Computed values

[rev-vdW-DF2] O/Mo3Si(110) adlayer system with atomic O on the Si termination, 1.35 nm² cell (remark: the surface itself rearranges): work function (20.7 per nm²) = 7.02 eV, mean Bader charge per adsorbate (20.7 per nm²) = -1.32 e
[r²SCAN ΔSCF] amorphous In-Ga-Zn-O (In:Ga:Zn = 4:1:1), O atom (neighbours Ga at 1.86 Å (which has 4 O), Ga at 1.99 Å (4 O), In at 2.05 Å (4 O); 2.4 Å from the defect) at an O vacancy holding two H (charge 0; as two H on metals; the missing O was bonded to 3 In and 1 Ga; nearest metals In at 2.2 Å, In at 2.2 Å, In at 2.2 Å, Ga at 2.3 Å and In at 3.1 Å) (remark: not checked against measurements; a learned potential made the glass): core-level O 1s binding-energy shift (relative to its element's mean in the defect-free film) = 0.21 eV
[PBE0-D3(BJ)/SMD//B3LYP-D4 with no outer waters] the aqueous conversion of [Y(H3SiO4)(H2O)7]²⁺ (dodecahedral, singlet, ligand bound by 1 O, protonated at O ×3) to [Y(H3SiO4)(H2O)8]²⁺ (tricapped trigonal prismatic, singlet, ligand bound by 1 O, protonated at O ×3), balanced by liquid water; ligand, in any protonation state: silicate (remark: not checked against measurements): standard Gibbs energy change at 25 °C = 31.5 kJ/mol
[RPBE//rev-vdW-DF2] *CHNH → *HCN + *H over Mo(111) (remark: not checked against measurements): reaction energy (each species adsorbed separately) = -0.65 eV